dried amorphous SiO2, with strained, exposed Si and 1.4 free OH per nm², reaction O-H* + SiMe3(NMe2) → O-SiMe3* + HNMe2 (first ligand exchange), 1.45 nm² cell | rev-vdW-DF2//r2SCAN+rVV10 (remark: not checked against measurements; a more strongly bound state lies off this path; one patch of a glass that a learned potential made) | reactant adsorption energy (negative if bound) -0.96 eV
wurtzite CdSe (P63mc), B on Se's site | DD-RSH-CAM | nearest-neighbour distance d_NN of B (neighbour: Se), charge +3 1.98 angstrom | displacement of B from the lattice site in charge state +3 2.85 angstrom | nearest-neighbour distance d_NN of B (neighbour: Cd), charge 0 2.42 angstrom | displacement of B from the lattice site in charge state 0 0.02 angstrom | nearest-neighbour distance d_NN of B (neighbour: Cd), charge -1 2.28 angstrom | displacement of B from the lattice site in charge state -1 0.04 angstrom
non-crystalline In–Ga–Zn oxide with [In]:[Ga]:[Zn] = 4:2:3, In atom (bonded to 6 O; 3.48 Å from the defect) at interstitial H (charge -1; as a hydroxyl; nearest metals Zn at 2.6 Å, In at 2.6 Å, In at 2.7 Å, Ga at 2.8 Å and Ga at 3.1 Å) | r2SCAN (remark: not checked against measurements; a learned potential made the glass; it may ionize in a larger cell; metals trap two of the electrons, and in HSE06 such forms are almost never as stable as charge +1; without the cell's charged background, about 0.2 eV higher per unit of positive charge; with the core hole its sign may differ) | initial-state indium 1s core-electron binding energy minus its mean value in the film without defects -0.10 eV | initial-state In 1s core-level shift (CLS) from the same atom's binding energy in the pristine structure -0.03 eV
reaction TaO(OH)₂⁺(g) → TaO(OH)(g) + OH⁺(g) | ωB97M-V//ωB97X-D3(BJ) (remark: not checked against measurements; spin-contaminated) | ΔE_diss(0 K) 10.70 eV
bare Ru(0001) slab, reaction Hf(NMe2)4 → Hf(NMe2)3* + NMe2* (Hf(NMe2)4 = tetrakis(dimethylamido)hafnium) at a full inhibitor layer of iodoethane (bound by EtI → C2H4* + I* + ½ H2; 2.5 per nm²), 1.57 nm² cell, gas at 10 Pa | transition-state theory on rev-vdW-DF2//r2SCAN+rVV10 (remark: not checked against measurements; from a constrained structure, not a true saddle; the inhibitors move aside, over an unknown barrier; the product can fall back, so it assumes a further step that takes 1 s; with estimated vibrations) | log10(r_net / s⁻¹) per site at 150 °C, competing reactions neglected -23.0 | log10(r_net / s⁻¹) per site at 250 °C, competing reactions neglected -22.4 | log10(r_net / s⁻¹) per site at 350 °C, competing reactions neglected -22.0
MoO₂Br₂ adsorbed on Mo(110) with a precoverage of 7.1 CH₃ nm⁻², 1.12 nm² cell | rev-vdW-DF2 (remark: this method missed its lab check on clean surfaces) | E_ads (negative if bound) -3.08 eV
isolated neutral C–Ti diatomic system, lowest electronic state found, head-on collision, by centre-of-mass energy | scalar-relativistic LDA (remark: not checked against measurements) | minimum internuclear distance at a collision energy of 1 eV 1.166 angstrom | minimum internuclear distance at a collision energy of 3 eV 1.128 angstrom | minimum internuclear distance at a collision energy of 10 eV 1.034 angstrom | minimum internuclear distance at a collision energy of 30 eV 0.895 angstrom | minimum internuclear distance at a collision energy of 100 eV 0.705 angstrom | minimum internuclear distance at a collision energy of 300 eV 0.520 angstrom
AlN(10-10), with one F on each top Al and one H on each top N, after replacing 6.5 N per nm² by 3 F each, reaction N(surface) + 3 HF(g) → 3 F(surface) + NH3(g), 0.93 nm² cell | HSE06//r2SCAN+rVV10 (remark: not checked against measurements; a rebuilt layer, which a real surface needn't reach) | integral reaction energy at this coverage, averaged from zero coverage -2.98 eV | mean ΔE_rxn from 4.3 nm⁻² up to this coverage -3.85 eV
Si(100)-(2×1) with Cl-Si-Si-Cl surface dimers (one Cl per dimer atom), reaction Cl* + MoO2Cl2 → MoO2Cl3* (bound by one of its O in the place of that Cl), 1.18 nm² cell | r2SCAN+rVV10 (remark: this method missed its lab check on barriers) | energy barrier with respect to the adsorbed state 0.47 eV | apparent activation energy relative to the separated reactants 0.17 eV
gaseous Ir(SiH3)(CO)4, name: tetracarbonyl(silyl)iridium | ωB97X-D3(BJ) | Hirshfeld charge on Ir -0.03 e | Hirshfeld partial charge on the silyl ligand -0.08 e | min. signed Hirshfeld charge on one CO ligand 0.02 e | maximum Hirshfeld partial charge among the CO ligands 0.06 e
gas-phase dissociative ionization e⁻ + Ti(OMe)3(SMe) → Ti(OMe)2(SMe)⁺ + OCH3 + 2 e⁻ | ωB97M-V//ωB97X-D3(BJ) (remark: not checked against measurements) | E_th (thermochemical, 0 K) 10.79 eV
the reaction C2H4* → CH2CH* + H* on Si-terminated tetragonal WSi2(112) | harmonic transition-state theory on RPBE//rev-vdW-DF2 | log10 of the forward rate coefficient in s⁻¹ at 200 °C 0.2 | log10 of the forward rate coefficient in s⁻¹ at 300 °C 2.4 | log10 of the forward rate coefficient in s⁻¹ at 400 °C 4.0 | log10 k_b (s⁻¹ per site, unit coverages) at 300 °C 3.2 | log10 of the reaction probability per gas-surface collision at 300 °C -8.3
gas-phase DEA reaction SiCl(OH)₃ + e⁻ → Si(OH)₃ + Cl⁻ | ωB97M-V//ωB97X-D3(BJ) (remark: not checked against measurements) | E_th (thermochemical, 0 K) 1.57 eV
F transfer to the surface (MoF₆* → MoF₅* + F*) on the Si-terminated (112) slab of tetragonal MoSi₂ with a preadsorbed H layer of 7.3 atoms nm⁻², 1.24 nm² cell | rev-vdW-DF2 (remark: this method missed its lab check on clean surfaces' barriers; the surface itself rearranges; the layer rearranges into a higher form than its reference, and a lower one may exist; the saddle is mainly another motion than the bond's breaking) | apparent activation energy relative to the gas-phase reactant -1.73 eV
gaseous Ru(OH), name: hydroxoruthenium | r2SCAN-D4//ωB97X-D3(BJ) (remark: not checked against measurements; an electronic state is unsure; not a one-electron transition, so may not be a spectrum's first strong band) | VEA 0.95 eV
I abstraction from SiI₃N(C(CH₃)(NCH₃))(CH₃)* by the Si-terminated NiSi₂(111) surface to give SiI₂N(C(CH₃)(NCH₃))(CH₃)* and I* | rev-vdW-DF2 | Si–I distance in the transition state, breaking bond 2.59 angstrom | imaginary frequency of the transition state (magnitude, rigid slab) 23 1/cm | transition-state net Bader charge of the adsorbate -0.40 e | E_ZPE(TS) − E_ZPE(IS) -0.01 eV
amorphous indium-gallium oxide (2:1 In:Ga), O atom (neighbours Ga at 1.86 Å (which has 4 O), In at 2.04 Å (5 O), In at 2.13 Å (6 O); 3.12 Å from the defect) at an O vacancy holding one H (charge -1; as H on metal; the missing O was bonded to 2 In and 1 Ga; nearest metals In at 1.8 Å, In at 2.2 Å, Ga at 2.9 Å, Ga at 3.2 Å and Ga at 3.2 Å) | HSE06 on r2SCAN geometries (remark: such values missed their lab check; a learned potential made the glass; it may ionize in a larger cell; metals trap two of the electrons, and in HSE06 such forms are almost never as stable as charge +1) | ¹⁷O NMR quadrupolar coupling parameter C_Q 5.65 MHz | quadrupolar asymmetry parameter η_Q 0.71
aqueous conversion of [InCl3(OH)(H2O)2]⁻ (distorted octahedral, singlet) to [InCl3(OH)(H2O)]⁻ (trigonal bipyramidal, singlet), balanced by liquid water | ωB97M-V/SMD//B3LYP-D4 with no outer waters (remark: not checked against measurements) | standard Gibbs free energy change at 25 °C -9.3 kJ/mol
the gas-phase dissociation AuBr → Au + Br | ωB97M-V//ωB97X-D3(BJ) (remark: not checked against measurements; includes a large, rough spin-orbit shift) | bond strength (BDE, 0 K) 2.55 eV
O-modified Cl:Si₀.₅Ge₀.₅(100)-(2×1) (3.3 O adsorbed per nm², initially one Cl per dimer atom), 1.23 nm² cell | r2SCAN+rVV10 (remark: a rebuilt layer, which a real surface needn't reach; one random arrangement of the alloy) | mean Bader charge before modification of surface Si bonded to 1 O of the added atoms 0.16 e | mean Bader charge of surface Si bonded to 1 added O, after modification 1.07 e | bond distance before modification, averaged over the intact back bonds to the Ge and Si neighbors of surface Si that goes on to bind 1 added O 2.384 angstrom | average intact back-bond distance to Ge and Si on the modified surface, for surface Si coordinated by 1 added O 2.363 angstrom
aqueous conversion of [Co(SO4)(H2O)5]⁺ (octahedral, singlet, ligand bound by 1 sulfuryl O) to [Co(HSO4)(OH)(H2O)4]⁺ (octahedral, quintet, ligand bound by 1 sulfuryl O, protonated at sulfuryl O), balanced by liquid water; ligand, in any protonation state: sulfate | r2SCAN-D4/SMD//B3LYP-D4 with no outer waters (remark: not checked against measurements) | standard Gibbs free energy change at 25 °C 35.4 kJ/mol
uncovered Ir(111) surface, reaction SiH4 → SiH3* + H* (dissociative adsorption), 1.02 nm² cell | rev-vdW-DF2//r2SCAN+rVV10 (remark: not checked against measurements; other bonds change too) | energy of reaction, from isolated reactants to product -2.30 eV
the gas-phase dissociative electron attachment e⁻ + NFCl → NF + Cl⁻ | ωB97M-V//ωB97X-D3(BJ) (remark: not checked against measurements) | E_th (thermochemical, 0 K) -1.53 eV
SrTiO₃ in its perovskite form, (001) film clamped to the lattice of CaRuO3, space group I4cm | LDA (remark: not checked against measurements) | strain energy with respect to the stress-free structure 42.7 meV per formula unit | mean in-plane stress (positive for tension) -6.4 GPa | biaxial strain (positive = tensile) -2.11 %